{"formula": "amorphous multicomponent oxide with In, Ga and Zn cations in a mole ratio of 1:3:2", "case": "O atom (bonded to 2 Ga and 1 Zn; 3.58 Å from the defect) at interstitial H (charge +1; as a hydroxyl; nearest metals Ga at 2.4 Å, Ga at 2.5 Å, Ga at 2.5 Å, Ga at 2.7 Å and In at 3.2 Å)", "xc": "HSE06 on r2SCAN geometries", "remark": "such values missed their lab check; a learned potential made the glass", "nuclear quadrupole coupling constant C_Q of ¹⁷O [MHz]": 5.57}
{"formula": "gas-phase reaction WEt6 → WEt5 + Et", "xc": "ωB97M(2)//PBE0-D3(BJ)", "bond dissociation enthalpy, ΔH_298 [kJ mol⁻¹]": 148.9}
{"formula": "amorphous oxide of Ga and Zn in the atomic ratio 1:5", "case": "Ga atom (bonded to 4 O; 3.18 Å from the defect) at an O vacancy holding two H (charge +2; as one H on metal and a hydroxyl; the missing O was bonded to 4 Zn; nearest metals Zn at 2.1 Å, Zn at 2.2 Å, Zn at 2.3 Å, Zn at 2.8 Å and Zn at 3.7 Å)", "xc": "HSE06 on r2SCAN geometries", "remark": "such values missed their lab check; a learned potential made the glass", "C_Q(⁷¹Ga) [MHz]": 9.3}
{"formula": "a-MoO₃ with 4.1 OH/nm² (Mo native oxide model)", "case": "reaction O-H* + Ru(tmm)(CO)3 → O-Ru(CO)3(tmm·H)* (Ru(tmm)(CO)3 = tricarbonyl(trimethylenemethane)ruthenium) at a full inhibitor layer of 3-hexyne (bound by hexyne + H* → C6H11*; 2.7 per nm²), supercell area of 1.46 nm²", "xc": "rev-vdW-DF2//r2SCAN+rVV10", "remark": "not checked against measurements; one patch of a glass that a learned potential made", "ΔE_r for forming the adsorbed products from the non-interacting reactants [eV]": 0.58}
{"formula": "SiC", "sg": "P63mc", "case": "interstitial Li at the single Shockley stacking fault (3,1) on (0001), 4H polytype, Zhdanov numbers counted towards the Si face, charge +1", "xc": "HSE06 on r2SCAN geometries", "remark": "not checked against measurements", "ΔE_seg (most stable site in or adjacent to the polar fault vs. the side where the guest is lower in energy, < 0 if bound) [eV]": 0.010}
{"formula": "amorphous SiN:H network in which H makes up 20% of the atoms (Si₄₄N₆₂H₂₆ cell)", "case": "reaction Si-H + NH3 → Si-NH2 + H2 of one molecule with one Si-H bond, single 1.48 Å bond chosen as typical, d(Si–H) = 1.48 Å and d(Si–N) = 1.73, 1.74, 1.81 Å at the attacked Si, leaving H coordinated to 1 Si", "xc": "transition-state theory on r2SCAN+rVV10", "remark": "not checked against measurements; the glass is a bond-switching model; no tunnelling or back reaction", "log10(A/s⁻¹) at 25 °C (ZPE term included in A)": 14.2, "log10 rate coefficient (s⁻¹, molecule already at the bond, 400 °C)": -2.0, "log10(A/s⁻¹) at 400 °C (ZPE term included in A)": 13.1, "log10 rate coefficient (s⁻¹, molecule already at the bond, 900 °C)": 4.1, "log10(A/s⁻¹) at 900 °C (ZPE term included in A)": 12.7}
{"formula": "bixbyite In₂O₃", "case": "S-for-O substitution, charge +1, spin 1/2, about C1 symmetry, nucleus: In with 5 O at 2.08 to 2.34 Å and 1 S at 2.36 Å, 2.36 Å from the atom with the most spin", "xc": "DFT-HSE06", "remark": "this charge is never the stable one", "e²Qq/h of ¹¹⁵In [MHz]": -208, "asymmetry of the EFG tensor": 0.80, "net unpaired spin inside the atomic Voronoi polyhedron [electrons]": -0.002, "spin-up minus spin-down s occupation in the atom's PAW sphere [electrons]": -0.002, "l = 1 component of the spin population in the atom's PAW sphere [electrons]": -0.002, "d-orbital spin population in the atom's PAW sphere [electrons]": 0.002}
{"formula": "amorphous multicomponent oxide with In, Ga and Zn cations in a mole ratio of 1:2:1", "case": "Ga atom (neighbours O at 1.81, 1.82 and 1.90 Å; H at 1.61 Å; nearest metal Zn at 2.77 Å; 1.61 Å from the defect) at an O vacancy holding one H (charge +1; as H on metal; the missing O was bonded to 1 In, 2 Ga and 1 Zn; nearest metals Ga at 1.8 Å, Ga at 2.1 Å, In at 2.2 Å, Zn at 2.4 Å and Zn at 3.6 Å)", "xc": "LAK on r2SCAN geometries", "remark": "such values missed their lab check; a learned potential made the glass", "C_Q(⁷¹Ga) [MHz]": -24.5, "asymmetry η_Q of the quadrupole coupling tensor": 0.77}
{"formula": "bcc Mo(110) / 4 atomic planes of fcc Rh(111) / bcc Mo(110) junction", "case": "bottom-up layer order, 5:6:5 surface meshes in the common cell, largest strain 2.8%, in-plane misorientation of close-packed rows 19° between layers 1 and 2 and 19° between layers 2 and 3", "xc": "DFT-PBEsol", "remark": "the same calculation in r2SCAN missed its lab check; an idealized interface", "work of adhesion between the rhodium and the upper molybdenum [J/m2]": 5.11}
{"formula": "the gas-phase reaction AlH2(acac) → AlH(CH3C(O)CHC(CH2)O) + H2", "case": "acac: acetylacetonate", "xc": "RPBE//PBE0-D3(BJ)", "remark": "the same calculation in ωB97M-V missed its lab check on main-group barriers", "enthalpy of activation at 298 K for a single step [kJ mol⁻¹]": 184.3}
{"formula": "clean NiSi(010) slab (Miller indices referred to the Pnma cell with b shortest)", "case": "Hf atom (bonded to 4 Cl, and to 2 Ni and Si of the surface) of intact adsorbed HfCl4, 0.89 nm⁻² coverage", "xc": "r2SCAN ΔSCF on r2SCAN+rVV10 geometries", "remark": "not checked against measurements; the thin slab distorts; the surface is metastable, as it has a lower form; less sure for a transition metal in a compound", "E_B(Hf 4f7/2) + Φ(adsorbate-free surface) − E_B(Hf 4f7/2 of Hf bonded to 4 Cl in gas-phase HfCl₄) [eV]": -3.25, "initial-state Hf 4f7/2 CLS vs Hf bonded to 4 Cl in HfCl₄(g), after adding Φ of the adsorbate-free surface [eV]": -0.37, "screening contribution ΔE_scr to the Hf 4f7/2 XPS shift from Hf with 4 Cl nearest neighbours in HfCl₄ vapour, after adding the surface's pre-adsorption work function [eV]": -2.88}
{"formula": "monoclinic ZrO2", "sg": "P21/c", "case": "Ge on Zr's site, net spin 1 μB at charge -1 and 0 μB at charge -2", "xc": "DD-r2SCAN", "remark": "one charge is never the lowest (negative U); such values missed their lab check", "spectral width of the emission at T = 0 K (e⁻ capture, initial q = -1) [eV]": 0.58}
{"formula": "the aqueous conversion of [Sn(C2H3N3)(OH)(H2O)2]⁺ (seesaw, singlet, ligand bound by 1 ring N, protonated at ring N) to [Sn(C2H3N3)(OH)(H2O)3]⁺ (square pyramidal, singlet, ligand bound by 1 ring N, protonated at ring N)", "case": "balanced by liquid water; ligand, in any protonation state: 1,2,4-triazole", "xc": "ωB97M-V/SMD//B3LYP-D4 with 12 explicit outer waters and a learned potential's vibrations", "remark": "not checked against measurements; unsure by about 10 kJ/mol", "standard free energy change ΔG° at 25 °C [kJ mol⁻¹]": 2.0}
{"formula": "CF4 adsorbed on Si(111), with one H on each top Si atom", "case": "coverage 0.87 per nm², intact", "xc": "r2SCAN+rVV10", "shortest nonbonded F···H distance between adsorbate F and surface H [Å]": 2.83, "largest change in carbon-fluorine bond length on adsorption [Å]": -0.001}
{"formula": "Mo(321) with adsorbed MoOF₄", "xc": "r2SCAN+rVV10//rev-vdW-DF2", "remark": "the same calculation in rev-vdW-DF2 missed its lab check; some starts fell apart, so it may be short-lived", "adsorption energy, with more negative values meaning stronger binding [eV]": -5.09, "reaction energy to form it from solid molybdenum and gaseous HF, H₂O and H₂ [eV]": -6.33}
{"formula": "scission of surface-bound Al(CH₃)F₂ into surface-bound AlF₂ and CH₃ on Rh(211)", "xc": "RPBE//rev-vdW-DF2", "intrinsic activation energy of the surface step, from the adsorbed reactant [eV]": 0.01, "E_TS relative to the gas-phase reactant [eV]": -1.02}
{"formula": "(0001) face of beta-Si₃N₄ bearing 6.0 NH₂ and 6.0 NH species per square nanometre", "case": "C atom (in CH3O3S, which has no bond to the surface; bonded to 3 H and S) of reacted MeSO3H (split into CH3O3S (with no bond to the surface) and H (on N)), 0.67 nm⁻² coverage", "xc": "r2SCAN on r2SCAN+rVV10 geometries", "remark": "other products may be lower", "ground-state Bader charge of C [e]": -0.18, "QTAIM charge of C in the presence of the core hole, including the hole's charge [e]": -1.17, "ΔN_Bader of the adsorbate (core-hole state minus ground state, overestimates charge transfer)": 0.07}
{"formula": "a-SiO₂ with a surface OH coverage of 4.1 per nm²", "case": "reaction O-H* + Hf(MeCp)2Me(OMe) → O-Hf(MeCp)2Me* + MeOH (Hf(MeCp)2Me(OMe) = methoxo(methyl)bis(methylcyclopentadienyl)hafnium) at a full inhibitor layer of (dimethylamino)trimethylsilane (bound by SiMe3(NMe2) + H* → SiC3H9* + C2H7N; 2.8 per nm²), less one molecule per cell,, supercell area of 1.45 nm²", "xc": "HSE06-D3(BJ)//r2SCAN+rVV10", "remark": "not checked against measurements; one patch of a glass that a learned potential made; the slab has a lower form", "ΔE_r for forming the adsorbed products from the non-interacting reactants [eV]": -0.41}
{"formula": "the gas-phase reaction HfF4(NHMe2) → HfF4 + HNMe2", "xc": "a collision-limit estimate on ωB97M-V//PBE0-D3(BJ)", "remark": "not checked against measurements", "upper-limit estimate of log10(k_∞ / s⁻¹) at T = 200 °C": 5.1, "upper-limit estimate of log10(k_∞ / s⁻¹) at T = 300 °C": 7.4, "upper-limit estimate of log10(k_∞ / s⁻¹) at T = 400 °C": 8.9}
{"formula": "β-Ga2O3", "sg": "C2/m", "case": "Fe on Ga's site, in its lowest form at each charge", "xc": "DD-r2SCAN", "remark": "the spin is unsure; the supercell may bias an open shell's anisotropy; not checked against measurements", "algebraically smallest eigenvalue of P_ij, the elastic dipole tensor, in the +1 charge state with E_F at the valence-band edge (positive if the crystal expands) [eV]": -3.4, "elastic dipole tensor, middle principal component, q = +1, E_F at VBM, positive if the defect expands the lattice [eV]": -1.9, "P_1 in the +1 charge state for E_F = E_v (elastic dipole principal values ordered P_1 ≥ P_2 ≥ P_3, positive for dilatation of the crystal) [eV]": 3.6}
{"formula": "gaseous Pd(acac)2⁺", "case": "doublet, cation of: bis(acetylacetonato)palladium", "xc": "ωB97X-D3(BJ)", "zero-point energy correction [eV]": 6.172}
{"formula": "TiN", "sg": "Fm3̄m, #225", "case": "freestanding 1.48-nm-thick (100)-oriented thin film, 7 monolayers, 300 K, transport along [011]", "xc": "DFT-r2SCAN", "remark": "not checked against measurements", "width-normalised ballistic conductance for a chemical potential shift of -0.2 eV [G₀/nm]": 21.2, "width-normalised ballistic conductance for a chemical potential shift of -0.1 eV [G₀/nm]": 22.5, "width-normalised ballistic conductance for a chemical potential shift of +0.1 eV [G₀/nm]": 25.6, "width-normalised ballistic conductance for a chemical potential shift of +0.2 eV [G₀/nm]": 27.1}
{"formula": "C₂H₅ adlayer on the Al-terminated γ-TiAl(110) surface", "case": "A = 1.37 nm²", "xc": "rev-vdW-DF2", "remark": "the surface itself rearranges", "work function at a coverage of 2.2 per nm² [eV]": 4.13, "average Bader charge per adsorbate at a coverage of 2.2 nm⁻² [e]": -0.80, "work function at a coverage of 2.9 per nm² [eV]": 4.21, "average Bader charge per adsorbate at a coverage of 2.9 nm⁻² [e]": -0.77, "work function at a coverage of 3.7 per nm² [eV]": 4.27, "average Bader charge per adsorbate at a coverage of 3.7 nm⁻² [e]": -0.76}
{"formula": "sinoite (Si₂N₂O)", "case": "Ti-for-Si substitution, charge 0, atom: N with 2 Si at 1.71 Å and 1 Ti at 1.87 Å, 1.9 Å from the defect", "xc": "r2SCAN ΔSCF", "remark": "such values missed their lab check", "ΔBE(N 1s) vs. defect-free bulk [eV]": -0.58, "N 1s BE shift due to initial-state effects, relative to the perfect lattice [eV]": -0.17, "final-state term of the N 1s CLS (referenced to the defect-free bulk) [eV]": -0.41}
{"formula": "dissociation of surface-bound cyclo[C(CHCH₃)CHCHCHCH] into cyclo[C(CCH₃)CHCHCHCH]* and H* on CoSi₂(111) terminated by Si", "xc": "rev-vdW-DF2", "remark": "not checked against measurements", "ΔE_rxn (species adsorbed separately) [eV]": 0.42}
{"formula": "amorphous multicomponent oxide with In, Ga and Zn cations in a mole ratio of 1:3:6", "case": "Ga atom (with a share of the trapped electrons; neighbours O at 1.86, 1.89 and 1.91 Å; nearest metal Ga at 2.50 Å; 1.34 Å from the defect) at an O vacancy (charge 0; the missing O was bonded to 2 Ga and 1 Zn; nearest metals Ga at 1.3 Å, Ga at 1.7 Å, Zn at 2.3 Å, Ga at 3.1 Å and Zn at 3.1 Å)", "xc": "DFT-r2SCAN", "remark": "a learned potential made the glass", "gain ΔN_s in sphere-integrated s-state occupation, referenced to the same atom in the defect-free system": 0.10}
{"formula": "(Mg, Si) co-doped layered hexagonal AlN with 8.33% Mg and 8.33% Si on the cation sites, layers held flat", "case": "σ = 0, single SQS configuration, Al₄₀Mg₄Si₄N₄₈", "xc": "DFT-r2SCAN", "remark": "not checked against measurements", "a-axis lattice constant [Å]": 3.301, "c-axis length [Å]": 4.137}
{"formula": "gaseous RhMeCl2", "case": "name: dichloro(methyl)rhodium", "xc": "r2SCAN-D4//ωB97X-D3(BJ)", "remark": "not checked against measurements", "anion vertical electron detachment energy (VEDE) [eV]": 3.16}
{"formula": "Σ9(5 5 11)/(1 1 13)[11̄0] asymmetric tilt GB in fcc Ir", "xc": "PBEsol + spin-orbit coupling + Landauer transport", "remark": "the same calculation in r2SCAN missed its lab check", "ASR (area-specific resistance) [fΩ m²]": 0.601, "mean electron reflectance with the (5 5 11) grain as the incident side [%]": 53.4, "mean electron reflectance with the (1 1 13) grain as the incident side [%]": 53.7, "G/A (Landauer) [×10¹⁵ S/m²]": 0.8907}
{"formula": "reaction GaCl(NH₂)₂(g) + e⁻ → GaCl(NH₂)⁻(g) + NH₂(g)", "xc": "r2SCAN-D4//ωB97X-D3(BJ)", "remark": "not checked against measurements", "thermochemical threshold at 0 K [eV]": 1.34}
{"formula": "neutral S atom interacting with a neutral Ti atom in vacuum", "case": "lowest state found, referenced to the free atoms", "xc": "scalar-relativistic ωB97M-V", "remark": "not checked against measurements", "energy relative to the separated atoms at R = 0.15 Å [eV]": 12028.3, "energy relative to the separated atoms at R = 0.2 Å [eV]": 6900.5, "energy relative to the separated atoms at R = 0.25 Å [eV]": 4418.0, "energy relative to the separated atoms at R = 0.3 Å [eV]": 2968.6, "energy relative to the separated atoms at R = 0.35 Å [eV]": 2024.1, "energy relative to the separated atoms at R = 0.4 Å [eV]": 1427.4}
{"formula": "gaseous GeCl2(OPh)", "case": "name: dichloro(phenoxo)germanium", "xc": "ωB97M-V//ωB97X-D3(BJ)", "remark": "not checked against measurements", "adiabatic electron affinity (AEA) [eV]": 3.84}